{"compound": "(10-11)-oriented Ge1 Si5 surface", "space_group": "#155", "system": "11.1 Å film, hydrogen-capped", "method": "LDA", "ionisation energy [eV]": 4.52}
{"compound": "(11-20)-oriented Hg1 S4 Zn3 surface", "space_group": "#156", "system": "3.9 Å film", "method": "LDA", "ionisation energy [eV]": 6.13}
{"compound": "Sc2InN3", "space_group": "Pmmn", "system": "(100) surface, 9.6 Å film", "method": "r2SCAN", "ionisation energy [eV]": 4.10}
{"compound": "(0001)-oriented hexagonal potassium bismuthide surface", "space_group": "#194", "system": "10.9 Å film", "method": "HISS+SOC", "ionisation energy [eV]": 2.26}